Relaxed structures from a DFT study of Cl on O's site next to Nb on Zr's site in ZrO2 (P21/c); on the O site with 3 Zr at 2.05 to 2.16 Å

They can include metastable forms, forms that only their symmetry keeps from distorting, and reference structures, such as a clean host or a free molecule. Many lattices were held, and may come from another functional. Learned potentials proposed many of the starting structures, and made any amorphous part.

A supercell with the defect (1 Cl, 1 Nb, 95 O and 47 Zr atoms, charge -2), relaxed in r2SCAN:
144
Lattice="-4.2917 -10.4497 -5.2508 4.2917 -10.4497 5.2508 -11.1685 5.2249 5.2802" pbc="T T T"
Zr -3.372 -10.213 -3.73
O -4.97 -9.128 -2.758
O -4.454 -11.802 -2.493
O -4.479 -6.614 -2.541
O -2.607 -14.796 -1.797
O -7.783 -9.601 -1.837
O -2.65 -9.619 -1.815
O -2.748 -4.606 -1.698
Zr -6.05 -10.678 -1.529
Zr -6.045 -5.438 -1.505
Zr -3.796 -13.295 -1.054
Zr -8.957 -8.067 -1.096
Zr -3.828 -8.065 -1.098
O -2.072 -17.422 -0.838
O -7.234 -12.18 -0.816
O -2.078 -12.183 -0.788
O -2.029 -7.082 -0.848
O -12.409 -6.951 -0.797
O -7.259 -6.996 -0.796
Nb -4.138 -3.268 -0.698
O -0.201 -19.57 -0.13
O -5.392 -14.425 -0.099
O -0.24 -14.398 -0.09
O -10.558 -9.167 -0.099
O -5.407 -9.226 -0.118
O -0.228 -9.216 -0.101
O -10.599 -3.956 -0.104
O -0.211 -3.968 -0.09
O -4.912 -11.742 0.124
O -4.89 -6.617 0.106
O -10.071 -6.485 0.127
O -5.993 -4.196 0.108
O -3.051 -13.96 0.83
O -3.051 -8.762 0.809
O -8.221 -8.729 0.829
O -2.883 -3.568 0.873
O -13.362 -3.451 0.865
O -8.392 -3.371 0.923
Zr -1.343 -18.056 1.104
Zr -6.483 -12.841 1.114
Zr -1.3 -12.831 1.136
Zr -11.636 -7.617 1.118
Zr -6.489 -7.592 1.111
Zr -1.347 -7.617 1.117
Zr -11.608 -2.379 1.144
Zr -6.501 -2.438 1.134
Zr -1.245 -2.439 1.176
Zr -4.26 -15.462 1.537
Zr -9.403 -10.227 1.545
Zr -4.259 -10.238 1.533
Zr 0.899 -10.245 1.512
Zr -4.318 -4.957 1.45
Zr 0.92 -5.021 1.533
Zr -4.252 0.168 1.502
Zr 0.901 -15.446 1.592
Zr -9.417 -4.998 1.556
O -2.494 -0.908 1.739
O -2.55 -16.578 1.799
O -2.61 -11.395 1.838
O -7.682 -11.329 1.83
O -12.826 -6.094 1.822
O -7.712 -6.089 1.836
O -2.523 -6.141 1.822
O -7.676 -0.827 1.84
O -5.866 -14.335 2.517
O -10.975 -9.097 2.542
O -5.837 -9.12 2.518
O -0.658 -9.059 2.538
O -5.817 1.332 2.512
O -0.712 -14.328 2.564
O -0.267 -11.677 2.613
O -11.004 -3.879 2.551
O -5.875 -3.866 2.641
O -0.632 -3.878 2.552
O -5.359 -17.035 2.752
O -10.487 -11.774 2.768
O -5.363 -11.803 2.761
O -10.512 -6.579 2.758
O -5.394 -6.592 2.753
O -0.161 -6.54 2.754
O -10.488 -1.345 2.769
O -5.328 -1.339 2.755
O -3.561 -14.81 3.436
O -3.493 -9.57 3.443
O 1.69 -9.593 3.449
O -8.667 -14.804 3.469
O -8.666 -9.601 3.489
O -8.693 -4.39 3.524
O -3.484 -4.318 3.452
O -8.649 0.897 3.482
Zr -6.918 -15.889 3.745
Zr -1.755 -10.722 3.709
Zr -6.904 -10.643 3.746
Zr -1.804 -5.452 3.71
Zr -6.913 -0.207 3.725
Zr -12.051 -10.651 3.774
Zr -12.072 -5.447 3.757
Zr -6.919 -5.441 3.755
Zr -12.11 -0.229 3.771
Cl 2.204 -12.501 3.934
Zr -4.691 -8.055 4.146
Zr -4.692 -13.286 4.175
Zr -9.78 -13.216 4.187
Zr 0.465 -8.056 4.155
Zr -9.833 -8.049 4.187
Zr -9.845 -2.826 4.187
Zr -4.686 -2.838 4.159
Zr -9.845 2.406 4.172
O -8.078 -7.027 4.428
O -8.094 -1.743 4.434
O -8.07 -12.184 4.458
O -2.965 -12.209 4.458
O -2.96 -6.967 4.451
O -1.096 -9.238 5.146
O -6.267 -9.154 5.159
O -6.266 -3.951 5.195
O -0.599 -11.822 5.344
O -10.914 -11.691 5.399
O -5.785 -11.677 5.382
O -10.893 -6.503 5.362
O -5.758 -6.483 5.373
O -0.628 -6.527 5.367
O -10.933 -1.265 5.403
O -5.774 -1.248 5.378
O -10.986 4.007 5.362
O -3.936 -8.699 6.083
O 1.231 -8.735 6.053
O -3.921 -3.477 6.08
O -9.128 -3.368 6.136
O -9.097 1.777 6.106
O -9.108 -8.649 6.168
Zr -7.36 -2.363 6.348
Zr -7.361 -7.586 6.381
Zr -2.192 -7.637 6.36
Zr -5.113 -10.22 6.807
Zr -5.083 -5.007 6.767
O -8.391 -5.872 6.889
O -8.496 -11.278 7.054
O -3.37 -6.095 7.061
O -8.491 -0.813 7.068
O -6.683 -9.085 7.799
O -6.644 -3.815 7.78
O -6.172 -6.532 7.998
Zr -7.647 -5.231 8.908
